Calculated properties

Crystal  Case  Functional  Remark  Result
cuprite Cu<sub>2</sub>O  Na<sub>i</sub>, minimum-energy geometry along the jump path  DFT (r2SCAN)  not checked against measurements  lowest principal value of the defect elastic dipole, q = +1, Fermi energy at the valence-band maximum (expansion positive) -1.8 eV; intermediate principal value of the elastic dipole tensor (positive = expansive) for charge state +1, Fermi level at the VBM -1.5 eV; largest principal value of the elastic dipole tensor in charge state +1 with the Fermi level at the VBM (positive for lattice expansion) 3.4 eV
the reaction SiClI* → SiCl* + I* on Si-terminated PtSi(011) (axes b < a < c)  -  harmonic transition-state theory on optB88-vdW//rev-vdW-DF2  the same calculation in rev-vdW-DF2 missed its lab check on barriers  log10(k<sub>f</sub>/s⁻¹) at 200 °C 11.5; log10(k<sub>f</sub>/s⁻¹) at 300 °C 11.7; log10(k<sub>f</sub>/s⁻¹) at 400 °C 11.8; log10 of the reverse rate constant in s⁻¹ at 300 °C, per site at unit coverages 7.7
gas-phase oxidative addition Ru(chd)(CO)2 + H2O → RuH(chd)(OH)(CO)2  chd: 1,3-cyclohexadiene  ωB97M-V//ωB97X-D3(BJ)  this method missed its lab check on activation energies; part of the path wasn't followed, so the barrier may be higher  298 K activation enthalpy for the singlet channel measured from the separated-reactant asymptote 96.1 kJ mol⁻¹
cyclo[CCCH2CHCCHCH2CH] adsorbed on Ir(111)  -  rev-vdW-DF2  -  Bader charge on the adsorbate (net) -0.55 e; adsorption-induced work function change at a coverage of one adsorbate per 1.03 nm² -1.11 eV; maximum harmonic vibrational wavenumber of the adsorbate 2997 1/cm
the aqueous cleavage of the Si-Sn bond of SiH2(OH)-SnH3 (a cluster model of SiGeSn) by water  3 further explicit waters, in pure water, direct path with no adduct  ωB97M-V/SMD//B3LYP-D4  this method missed its lab check  Gibbs energy change ΔG for forming the prereaction complex from the separated reactants at 25 °C 17.0 kJ mol⁻¹; relative free energy of the first TS at 25 °C (Si–O formation, Si–Sn rupture and H transfer, separated reactants taken as zero) 56.0 kJ mol⁻¹; free energy at 25 °C of the bond-cleaved intermediate with a new group on the centre, relative to the isolated reactants 27.2 kJ mol⁻¹; ΔG(separated reactants → TS2) at 25 °C (H transfer) 33.1 kJ mol⁻¹; relative Gibbs energy of the post-reaction complex (25 °C, separated reactants as zero) -71.1 kJ mol⁻¹
amorphous InGaZnO_x (In/Ga/Zn molar ratio 2/1/2)  O atom (neighbours Zn at 1.92 Å (which has 4 O), Zn at 1.94 Å (4 O), In at 2.01 Å (4 O); 3.12 Å from the defect) at an O vacancy (charge +2; the missing O was bonded to 3 In; nearest metals In at 2.5 Å, In at 2.5 Å, In at 2.5 Å, In at 3.3 Å and Zn at 3.4 Å), 1 eV smearing, energy calibration from the experimental ZnO peak position  r2SCAN with a full core hole  such values missed their lab check; a learned potential made the glass; includes a lasting rearrangement of the glass  O K-edge onset energy (σ = 0.25 Mb) 530.20 eV; absorption-weighted mean photon energy ⟨E⟩ at the O K edge from 528 to 548 eV 538.24 eV; E<sub>peak</sub> (O K-edge XAS, peak 1 of 2) 530.6 eV; O K-edge NEXAFS peak energy (2nd peak out of 2) 537.0 eV
β-Si<sub>3</sub>N<sub>4</sub>(0001) surface with 6.0 Cl atoms and 6.0 NH groups per nm²  etch step (*N)2(*NH)SiCl + H2O(g) → (*N)2(*NH)Si(OH) + HCl(g) (H2O replacing Cl), simulation cell of 1.50 nm²  r2SCAN+rVV10  -  length of the new silicon–oxygen bond in the reaction product 1.63 Å
reactant complex of the gas-phase reaction Hf(N(CH3)2)3Cp + HOSiH2OSiH2OH → Hf(OSiH2OSiH2OH)(N(CH3)2)3 + CpH  singlet; second reactant: a molecular model of a pair of neighbouring silanols; surface modeled: silica  PBE0-D3(BJ)//ωB97X-D3(BJ)  not checked against measurements  relative enthalpy at 298 K (vs. separated reactants) -77.0 kJ mol⁻¹
Ni(CH3N(CH3)CH2C(CH3)O)(dmap) adsorbed on Ni-terminated δ-Ni2Si(100) (axes b < a < c)  dmap: 1-dimethylamino-2-propoxide  rev-vdW-DF2  this method missed its lab check  E<sub>f</sub> [Ni(s)/CH<sub>4</sub>(g)/H<sub>2</sub>O(g)/NH<sub>3</sub>(g)/H<sub>2</sub>(g) references] 6.83 eV
an O vacancy with added N near the interface of amorphous HfO2 on amorphous InGa3Zn2O8  2.0 Å into the amorphous HfO2 from interface 1  hybrid DFT (HSE06)  one site in one model  net spin magnetic moment in charge state +3 0.00 μB; shortest bond length of the N atom, to O, charge state +3 1.389 Å; Q(N) from IAO analysis, charge state +3 -0.14 e
scandium-doped wurtzite AlN, 25% of cation sites, column-ordered along the c direction  relaxed lattice, Al<sub>36</sub>Sc<sub>12</sub>N<sub>48</sub> simulation cell  HSE06 on r2SCAN+rVV10 geometries  this method missed its lab check  theoretical energy band gap (counting any defect levels) 4.8 eV
amorphous InGaZnO_x (In/Ga/Zn molar ratio 2/1/1)  metal with a share of the trapped electrons at an O vacancy (charge 0)  r2SCAN ΔSCF  not checked against measurements; a learned potential made the glass; some sites may ionize in a larger cell; some sites include a lasting rearrangement of the glass  mean In 3d core-level binding-energy shift over 29 In sites (relative to the In mean in the defect-free film) -0.26 eV; In 3d BE shift vs. the defect-free film's In mean (lowest of 29 In sites) -0.88 eV; In 3d BE shift vs. the defect-free film's In mean (highest of 29 sites occupied by In) 0.15 eV; In 3d binding energy shift scatter (1σ, 29 sites where the selected atom is In) 0.26 eV; ΔE<sub>B</sub>(In 3d) relative to the In average in the defect-free film (mean of the 5 sites coordinated to 3 O) -0.26 eV; ΔE<sub>B</sub>(In 3d) relative to the In average in the defect-free film (mean of the 16 sites coordinated to 4 O) -0.19 eV